First-principles data

Crystal; Case; Theory; Remark; Complexation free energy at 25 °C (reactant complex minus separated reactants) [kJ/mol]; Gibbs free energy of activation for Ge–F bond formation, Ge–H bond cleavage and 3 H transfers at 25 °C relative to the separated reactants [kJ/mol]; Gibbs free energy of the product complex relative to the separated reactants at 25 °C [kJ/mol]
the aqueous cleavage of the Ge-H bond of Ge(SiH3)3-H (a cluster model of SiGe) by HF with H3O⁺; 3 further explicit waters, etchant at 1 mol/L, its parts already together, direct path with no adduct; LC-ωPBE-D3(BJ)/SMD//B3LYP-D4; this method missed its lab check; 29.2; 147.0; 31.5